When Nb at the Σ3 (111)[1-10] symmetric tilt grain boundary in fcc Cu (one solute atom per 0.66 nm²) is calculated with r²SCAN (remark: not checked against measurements), the free surface segregation energy E_seg (bulk Cu substitutional reference, most stable site on either fracture surface, exothermic negative) is -0.05 eV.
We ran r²SCAN on W at the coincidence interface of Cu(111) with N-terminated WC-type TaN(0001) (one solute atom per 0.66 nm², matched at 4:3 surface cells, rotated by 30°, TaN strained by -0.6% and -0.6%) (remark: not checked against measurements; an idealized interface, with no sites tried inside the TaN; the two sides sheared, so it depends on the coverage; the fracture surfaces are metastable) and found that its free-surface segregation energy of a solute from a substitutional site in bulk Cu to the TaN fracture surface (negative if bound) is -2.79 eV.
We ran r²SCAN on Ga at the coincidence interface of Cu(111) with Ta-terminated trigonal Ta2N(0001) (one solute atom per 0.72 nm², matched at 13:9 surface cells, rotated by 13.9°, Ta2N strained by -1.2% and -1.2%) (remark: not checked against measurements; an idealized interface, with no sites tried inside the Ta2N; the conductor would break within itself first) and found that its free-surface segregation energy of a solute from a substitutional site in bulk Cu to the Ta2N fracture surface (negative if bound) is -0.18 eV.
When Sb at the Cu/TiN coincidence phase boundary with (111) planes facing each other and N-terminated TiN (one solute atom per 0.66 nm², matched at 4:3 surface cells, rotated by 30°, TiN strained by -2.4% and -2.4%) is calculated with r²SCAN (remark: not checked against measurements; an idealized interface, with no sites tried inside the TiN), the free-surface segregation energy of a solute from a substitutional site in bulk Cu to the TiN fracture surface (negative if bound) is -2.14 eV.
When Co solute atom at a CSL interface of Cu(111) and Mo(110) (one solute atom per 1.11 nm², matched at 10:8 surface cells, rotated by 5.3°, Mo strained by 0.3% and -1.7%) is calculated with r²SCAN (remark: not checked against measurements; an idealized interface, with no sites tried inside the Mo; the conductor would break within itself first), the free-surface segregation energy of a solute from a substitutional site in bulk Cu to the Cu fracture surface (negative if bound) is 0.01 eV.